Calculated properties

reaction Ru(dmpd)2* → Ru(dmpd)* + dmpd* on Ru(10-11), dmpd: 2,4-dimethylpentadienyl by harmonic transition-state theory on r2SCAN+rVV10//rev-vdW-DF2 (remark: the same calculation in rev-vdW-DF2 missed its lab check on barriers; the path may rise further; only an estimate, as no saddle converged) → log10(k1/s⁻¹), forward step, T = 200 °C 11.9, log10(k1/s⁻¹), forward step, T = 300 °C 12.1, log10(k1/s⁻¹), forward step, T = 400 °C 12.2, log10 of the site-normalized backward rate constant in s⁻¹ at unit coverages, 300 °C -25.5
Al(C2H5)3/CoAl(110) adsorption system (Al/Co-terminated, 4.4 CO/nm² preadsorbed), periodic surface cell of 0.91 square nanometres by rev-vdW-DF2 (remark: a bond is so stretched that an adsorbate may be little more than its pieces; a pose with a barely broken bond is lower; an adsorbed state may be short-lived; it may split as it lands) → intra-adsorbate Al–C bond length 2.00 Å
(101) surface of α-cristobalite SiO2 bearing 2.4 trimethylsiloxy and 2.4 OH groups per square nanometer, O atom (in O2S; bonded to S, and to Si of the surface) of reacted SO2 (turned into CH3O2S (with CH3 from the slab, on Si)), θ = 0.61 nm⁻² by r2SCAN ΔSCF on r2SCAN+rVV10 geometries (remark: not checked against measurements; one of several forms of this termination; other products may be lower) → O 1s binding energy shift relative to O bonded to S in gas-phase SO2 -2.84 eV, initial-state contribution to the O 1s core-level shift relative to O bonded to S in gas-phase SO2 -1.47 eV, O 1s BE shift due to final-state effects, referenced to O bound to S in SO2 vapor -1.37 eV
exchange reaction W(CH3)3Cl3(g) + Al(CH3)3(g) → W(CH3)4Cl2(g) + Al(CH3)2Cl(g) by CCSD(T)//ωB97X-D3(BJ) (remark: not checked against measurements) → enthalpy of reaction at 298 K -63.4 kJ mol⁻¹
β-phase ZrF4(-111), ligand transfer F* + CCl4 → Cl* + CFCl3, which hands Cl to a top Zr atom (originally bonded to 6 F), in-plane supercell area: 1.80 nm2 by HSE06-D3(BJ)//r2SCAN+rVV10 (remark: not checked against measurements) → E_ads of the reactant prior to reaction (more negative = stronger binding) -0.54 eV, energy of the separated products relative to the separated reactants 0.01 eV, ΔE from separated reactants to adsorbed products, prior to desorption -0.47 eV, desorption energy of the product molecule 0.48 eV
4H-SiC in P63mc, F on C's site next to Mg on Si's site, 4H polytype, charge 0, spin 1/2, on the hexagonal site of C and the quasi-cubic site of Si, about C1 symmetry, nucleus: Si with 4 C at 1.87 to 1.89 Å, 2.92 Å from the atom with the most spin by r2SCAN on HSE06 geometries (remark: this charge is never the stable one; the isotropic part lacks core polarization) → ²⁹Si Fermi contact term -30.4 MHz, anisotropic HF interaction constant b for ²⁹Si (defined by A∥ = a + 2b) -2.62 MHz
the gas-phase protolysis WO2Cl2 + PH3 → WO2(PH2)Cl + HCl by r2SCAN-D4//ωB97X-D3(BJ) (remark: the same calculation in ωB97M-V missed its lab check on transition metals' reaction enthalpies) → enthalpy of reaction at 298 K 84.8 kJ mol⁻¹
(110)-oriented Al2 Cu1 surface in No. 140, C16 structure, 16.9 Å slab, relaxed in the 1×1 cell, cut between atomic planes 1.35 Å apart, with 1 Al per cell outermost on one side and 2 Al per cell on the other by r²SCAN → work function (on the side cut with 1 Al per cell outermost) 4.44 eV, work function (on the side cut with 2 Al per cell outermost) 4.52 eV